We ran RPBE//rev-vdW-DF2 on the reaction CH2ICHO* → CH2ICH* + O* on Ru(0001) (remark: further bonds break past the saddle) and found that its activation barrier from the adsorbed reactant is 1.20 eV and its energy of the transition state relative to the gas-phase reactant is 0.60 eV.